Simulation summary

Pb₃SnTe₄ (Pm3̄m) | r2SCAN+rVV10 | surface tellurium vacancy formation energy 1.59 eV
Y2Te3 (R-3m), element: Te | r2SCAN+rVV10 | surface tellurium vacancy formation energy 3.65 eV